Crystal, Space group, Case, Theory, HSE06 BTE lattice thermal conductivity κL in the best-conducting direction at 300 K [W/m-K], Orientation-averaged phonon thermal conductivity at 300 K excluding phonon-isotope scattering (BTE with the HSE06 hybrid functional) [W/m-K], 4ph share of the total scattering rate of heat-carrying phonons at 300 K (HSE06 phonon BTE) [%], "Phonon mean free path at 50% cumulative lattice thermal conductivity at 300 K (BTE, HSE06) [nm]", HSE06 lattice thermal conductivity in the a direction at 300 K from the phonon BTE [W/m-K], bb component of the lattice thermal conductivity tensor at 300 K (BTE with HSE06 force constants) [W/m-K]
magnesium cadmium zinc oxide (MgCdZn2O4), I-42m, temperature: 300, hybrid DFT (HSE06), 18.71, 18.35, 8.0, 137.1, 18.71, 18.71